Simulation summary

3-layer stack of GaS in AbbA BccB AbbA stacking, site order: bottom to top, uppercase = anion by r2SCAN+rVV10 (remark: not checked against measurements) => VBM relative to the vacuum level above (at 0.10 of the way from Γ to K) -6.038 eV, wavefunction weight on layer 1 from the bottom at the valence band edge E_v 24 %, wavefunction weight on layer 2 from the bottom at the valence band edge E_v 52 %, wavefunction weight on layer 3 from the bottom at the valence band edge E_v 24 %, E_CBM(M) − E_vac (top side) -3.846 eV, proportion of the conduction-band-edge state localised in layer 1 from the bottom 17 %
5-layer stack of WS2 in AbA BcB CaC AcA CaC stacking, site order: bottom to top, uppercase = anion by DFT-LDA (remark: not checked against measurements) => E_v vs. top-surface vacuum level -5.309 eV, conduction-band minimum (CBM) measured from the upper-surface vacuum level -4.371 eV
AbA CbC-stacked heterobilayer of Janus H-MoSTe (S-Mo-Te from bottom to top) on MoSe2, site order bottom to top, uppercase = anion, coherently strained layers by r2SCAN+rVV10 (remark: not checked against measurements) => absolute Γ-point VBM position (referenced to the vacuum above) -3.889 eV, wavefunction weight on layer 1 from the bottom at the valence band edge E_v 57 %, wavefunction weight on layer 2 from the bottom at the valence band edge E_v 43 %, conduction band minimum at 0.56 of the way along Γ–K relative to the top vacuum level -3.339 eV, proportion of the conduction-band-edge state localised in layer 1 from the bottom 3 %, proportion of the conduction-band-edge state localised in layer 2 from the bottom 97 %
a parallel bilayer of CdI2-type CaCl2 on InSe in AbbA CaB stacking, sites lettered from the bottom, anions in capitals, strained to a common lattice by r2SCAN+rVV10 (remark: not checked against measurements) => VBM relative to the vacuum level above (at 0.22 of the way from Γ to K) -6.170 eV, wavefunction weight on layer 1 from the bottom at the valence band edge E_v 97 %, wavefunction weight on layer 2 from the bottom at the valence band edge E_v 3 %, energy of the conduction band bottom at the zone centre with the top-side vacuum level set to zero -4.211 eV, proportion of the conduction-band-edge state localised in layer 1 from the bottom 98 %, proportion of the conduction-band-edge state localised in layer 2 from the bottom 2 %
parallel bilayer PtSe2 with AbC BcA stacking, site order: bottom to top, uppercase = anion by r2SCAN+rVV10 (remark: not checked against measurements) => VBM relative to the vacuum level above (at 0.24 of the way from Γ to K) -5.555 eV, wavefunction weight on layer 1 from the bottom at the valence band edge E_v 50 %, wavefunction weight on layer 2 from the bottom at the valence band edge E_v 50 %, conduction band minimum at 0.72 of the way along Γ–K relative to the top vacuum level -4.583 eV, proportion of the conduction-band-edge state localised in layer 1 from the bottom 50 %, proportion of the conduction-band-edge state localised in layer 2 from the bottom 50 %
MoS2–WS2 bilayer stacked AbA–BaB with the upper WS2 layer rotated in plane by 180°, site order bottom to top, uppercase = anion, coherently strained layers by HSE06 on r2SCAN+rVV10 geometries (remark: not checked against measurements) => absolute Γ-point VBM position (referenced to the vacuum above) -5.832 eV, wavefunction weight on layer 1 from the bottom at the valence band edge E_v 37 %, wavefunction weight on layer 2 from the bottom at the valence band edge E_v 63 %, conduction band minimum at K relative to the top vacuum level -4.198 eV, proportion of the conduction-band-edge state localised in layer 1 from the bottom 100 %, proportion of the conduction-band-edge state localised in layer 2 from the bottom 0.00 %
an SnS-type monolayer of SnSe, at +4% strain along the zigzag axis with the other axis held, relaxed from a polar start by r2SCAN+rVV10 (remark: not checked against measurements) => valence band maximum relative to the vacuum above (at 0.78 of the way from Γ to X) -4.903 eV, conduction band minimum relative to the vacuum above (at 0.80 of the way from Γ to X) -3.408 eV
stack of α-In2Se3 (fourfold side down), α-In2Se3 (fourfold side down) and α-In2Se3 (fourfold side up) (bottom to top) in AbBcA BcCaB CbAaC stacking, site order: bottom to top, uppercase = anion by r2SCAN+rVV10 (remark: not checked against measurements; rough, as the gap is nearly or fully closed) => VBM with respect to the top-side vacuum level (at 0.30 of the way from Γ to M) -5.267 eV, wavefunction weight on layer 1 from the bottom at the valence band edge E_v 0.00 %, wavefunction weight on layer 2 from the bottom at the valence band edge E_v 67 %, wavefunction weight on layer 3 from the bottom at the valence band edge E_v 33 %, energy of the conduction band bottom at the zone centre with the top-side vacuum level set to zero -5.202 eV, proportion of the conduction-band-edge state localised in layer 1 from the bottom 90 %